Calculated properties

r²SCAN-D4//ωB97X-D3(BJ) run on dissociative electron attachment to gas-phase CaF2 yielding CaF⁻ + F (remark: not checked against measurements) finished: thermochemical threshold energy at 0 K = 5.18 eV
PBE0-D3(BJ)//ωB97X-D3(BJ) run on gas-phase dissociative electron attachment e⁻ + SnMe3(SiCl3) → SnMe3 + SiCl3⁻ (remark: not checked against measurements) finished: thermochemical threshold energy at 0 K = 0.16 eV
ωB97M-V//ωB97X-D3(BJ) run on electron-attachment-induced NCO loss from gas-phase Ti(NCO)4 giving Ti(NCO)3⁻ (remark: not checked against measurements; far from the other functionals) finished: thermochemical threshold energy at 0 K = 1.69 eV
PBE0-D3(BJ)//ωB97X-D3(BJ) run on gas-phase dissociative ionization e⁻ + SeMeBr → SeBr⁺ + CH3 + 2 e⁻ (remark: not checked against measurements) finished: thermochemical threshold energy at 0 K = 11.58 eV
ωB97M-V//ωB97X-D3(BJ) run on gas-phase dissociative electron attachment e⁻ + Fe(OH)(Me-amd) → Fe(Me-amd) + OH⁻, Me-amd: N,N'-dimethylacetamidinato (remark: not checked against measurements; a ground state's spin is unsure) finished: thermochemical threshold energy at 0 K = 3.13 eV
PBE0-D3(BJ)//ωB97X-D3(BJ) run on OH⁺ + Hf + 2e⁻ fragmentation channel of gas-phase Hf(OH) under electron ionization (remark: not checked against measurements; an atom's spin-orbit lowering may be too small) finished: thermochemical threshold energy at 0 K = 18.51 eV
ωB97M-V//ωB97X-D3(BJ) run on gas-phase ion-pair formation e⁻ + Mo(NtBu) → Mo⁻ + NtBu⁺ (rearranged) + e⁻ (remark: not checked against measurements; unsure, as CCSD(T) disagrees; a ground state's spin is unsure) finished: thermochemical threshold energy at 0 K = 8.72 eV
PBE0-D3(BJ)//ωB97X-D3(BJ) run on Cl⁻ + RhCl(OH)⁺ ion-pair channel of gas-phase RhCl2(OH) under electron impact (remark: not checked against measurements; a ground state's spin is unsure) finished: thermochemical threshold energy at 0 K = 8.47 eV
r²SCAN-D4//ωB97X-D3(BJ) run on gas-phase EI fragmentation BOF2 + e⁻ → [BOF]⁺ + F + 2e⁻ (remark: not checked against measurements) finished: thermochemical threshold energy at 0 K = 16.20 eV
B2GP-PLYP-D3(BJ)//ωB97X-D3(BJ) run on gas-phase dissociative electron attachment e⁻ + Rh(acac)(C4H6) → Rh(acac)⁻ + 1,3-C4H6, acac: acetylacetonato, ligand: butadiene (remark: not checked against measurements; a ground state's spin is unsure) finished: thermochemical threshold energy at 0 K = 3.02 eV
ωB97M-V//ωB97X-D3(BJ) run on the gas-phase dissociative ionization e⁻ + InCl2(PH3) → InCl2 + PH3⁺ + 2 e⁻ (remark: not checked against measurements) finished: thermochemical threshold energy at 0 K = 10.27 eV
ωB97M-V//ωB97X-D3(BJ) run on PF3⁻ formation via the gas-phase ion-pair process Pd(PF3) + e → PF3⁻ + Pd⁺ + e (remark: not checked against measurements; unsure, as CCSD(T) disagrees) finished: thermochemical threshold energy at 0 K = 10.35 eV
PBE0-D3(BJ)//ωB97X-D3(BJ) run on gas-phase ion-pair formation e⁻ + Al(allyl) → Al⁺ + allyl⁻ + e⁻ (remark: not checked against measurements) finished: thermochemical threshold energy at 0 K = 8.31 eV
B2GP-PLYP-D3(BJ)//ωB97X-D3(BJ) run on gas-phase dissociative electron attachment e⁻ + Ta(NtBu)H3 → TaH3⁻ + NtBu (remark: not checked against measurements) finished: thermochemical threshold energy at 0 K = 6.23 eV
PBE0-D3(BJ)//ωB97X-D3(BJ) run on gas-phase dissociative ionization e⁻ + GeMe(CF3) → GeMe⁺ + CF3 + 2 e⁻ (remark: not checked against measurements) finished: thermochemical threshold energy at 0 K = 9.67 eV
ωB97M-V//ωB97X-D3(BJ) run on gas-phase EI fragmentation InFBr + e⁻ → [InF]⁺ + Br + 2e⁻ (remark: not checked against measurements) finished: thermochemical threshold energy at 0 K = 11.20 eV